First-principles data

At the r2SCAN level, ThZnN2 (Cmc2_1) shows a high-frequency dielectric constant ε∞ of 7.19. At the r2SCAN level, celestine (SrSO4) shows a high-frequency dielectric constant ε∞ of 2.68, a frequency of the lowest Γ-point optical mode of -11 cm^-1 and a maximum phonon frequency ω_max at Γ (with NAC) of 1263 cm^-1. At the r2SCAN level, Zn3Sr3As4 (I-43d) shows a high-frequency dielectric constant ε∞ of 14.90. At the r2SCAN level, Mg2CaTeO6 (R3) shows a high-frequency dielectric constant ε∞ of 3.31, a frequency of the lowest Γ-point optical mode of 206 cm^-1, a maximum phonon frequency ω_max at Γ (with NAC) of 760 cm^-1 and an average polar-mode frequency ⟨ω⟩ of 301 cm^-1. At the r2SCAN level, PbAg2Br4 (Cmmm) shows a high-frequency dielectric constant ε∞ of 4.83, a lowest optic-mode frequency ω_opt,min of 13 cm^-1, a maximum phonon frequency ω_max at Γ (with NAC) of 145 cm^-1 and a frequency of Ag vibrating in phase with its periodic images of 57 cm^-1. At the r2SCAN level, WNa4O5 (P-1) shows a high-frequency dielectric constant ε∞ of 3.18, a frequency of the lowest Γ-point optical mode of 57 cm^-1, a maximum phonon frequency ω_max at Γ (with NAC) of 795 cm^-1 and an average polar-mode frequency ⟨ω⟩ of 118 cm^-1. At the HSE06 level, YAuO2 (R-3m) shows a high-frequency dielectric constant ε∞ of 4.73, a frequency of the lowest Γ-point optical mode of 100 cm^-1 and a maximum phonon frequency ω_max at Γ (with NAC) of 684 cm^-1. At the r2SCAN level, ScSF (C2/m) shows a high-frequency dielectric constant ε∞ of 4.86. According to r2SCAN, ordered Hf0.5Zr0.5O2 (P-4m2) has a high-frequency dielectric constant ε∞ of 4.90, a frequency of the lowest Γ-point optical mode of 78 cm^-1, a maximum phonon frequency ω_max at Γ (with NAC) of 735 cm^-1 and an average polar-mode frequency ⟨ω⟩ of 85 cm^-1. According to r2SCAN, Na4OI2 (I4/mmm) has a high-frequency dielectric constant ε∞ of 3.21, a lowest optic-mode frequency ω_opt,min of 55 cm^-1, a maximum phonon frequency ω_max at Γ (with NAC) of 425 cm^-1 and a frequency of Na vibrating in phase with its periodic images of 176 cm^-1. At the r2SCAN level, NaAsF6 (I4/m) shows a high-frequency dielectric constant ε∞ of 1.74, a frequency of the lowest Γ-point optical mode of -37 cm^-1 and a maximum phonon frequency ω_max at Γ (with NAC) of 747 cm^-1. According to r2SCAN, K3LuP2O8 (P-3m1) has a high-frequency dielectric constant ε∞ of 2.63, a frequency of the lowest Γ-point optical mode of 15 cm^-1 and a maximum phonon frequency ω_max at Γ (with NAC) of 1215 cm^-1. According to r2SCAN, Na7H2P3O12 (Pc) has a high-frequency dielectric constant ε∞ of 2.16, a frequency of the lowest Γ-point optical mode of 41 cm^-1, a maximum phonon frequency ω_max at Γ (with NAC) of 3213 cm^-1 and an average polar-mode frequency ⟨ω⟩ of 109 cm^-1. At the r2SCAN level, Y2SiO4CN2 (P-1) shows a high-frequency dielectric constant ε∞ of 3.72. According to r2SCAN, ordered CsGeBr1.5Cl1.5 (P3m1) has a high-frequency dielectric constant ε∞ of 3.30. According to r2SCAN, Sc2Se3 (P-31m) has a high-frequency dielectric constant ε∞ of 8.93, a lowest optic-mode frequency ω_opt,min of 85 cm^-1, a maximum phonon frequency ω_max at Γ (with NAC) of 347 cm^-1, a maximum refractive index n over all polarization directions of 2.99 and a maximum principal value of the scandium Born effective charge tensor of 7.34 e.